Computed values

r²SCAN+rVV10//rev-vdW-DF2 predicts that the cleavage of adsorbed AlH(CH3)2 to adsorbed Al(CH3)2 plus adsorbed H on Al/Ni-terminated NiAl(110) precovered to 2.4 dmap per nm² (1.64 nm² cell, dmap: 1-dimethylamino-2-propoxide) (remark: the same calculation in rev-vdW-DF2 missed its lab check on clean surfaces' barriers; the layer rearranges into a higher form than its reference, and a lower one may exist; the layer rearranges into a lower form than its reference; the layer has a lower arrangement that the search missed; only an estimate, as no saddle converged; the top lies below the separated reactants or products) has a reverse activation barrier from the separately adsorbed products of 0.02 eV.
HSE06-D3(BJ) predicts that the band of the antisymmetric N-H stretch of weakly hydrogen-bonded NH2 bonded to Si (3 modes per cell) at the reacting site before the step N-H* + RuCp2 → N-Ru(C5H5)* + CpH on β-Si3N4(0001) (NH2: 6.0 nm⁻², NH: 6.0 nm⁻²) (1.5 nm² surface cell) (remark: not checked against measurements) has an infrared intensity (per cell, field normal to the surface) of 16 km/mol.
r²SCAN predicts that a Ga atom (bonded to 5 O; 3.97 Å from the defect) at an O vacancy (charge +2; the missing O was bonded to 3 Ga; nearest metals Ga at 1.9 Å, Ga at 2.6 Å, Ga at 2.8 Å, Ga at 3.0 Å and Ga at 3.0 Å) in amorphous Ga-Zn oxide (Ga:Zn = 5:1) (remark: such values missed their lab check; a learned potential made the glass; includes a lasting rearrangement of the glass) has a quadrupole coupling C_Q of ⁷¹Ga of -15.7 MHz and a field-gradient asymmetry η of 0.35.
r²SCAN ΔSCF on r²SCAN+rVV10 geometries predicts that a surface Ru atom (bonded to 9 Ru, and to F of the adsorbate; level with the adsorbate-free surface's top heavy atom; one of 3 alike) beside intact adsorbed TiF4 on clean Ru(0001) (0.99 nm⁻² coverage) (remark: its lab check passed, but had no case like this) has a core-level Ru 3d5/2 binding energy (from the Fermi level, calibrated to one measured line) of 279.84 eV, a core-level Ru 3d5/2 binding-energy shift (relative to the substrate's own line) of -0.16 eV, an initial-state part of the Ru 3d5/2 shift (relative to the substrate's own line) of -0.08 eV and a final-state (screening) part of the Ru 3d5/2 shift (relative to the substrate's own line) of -0.08 eV.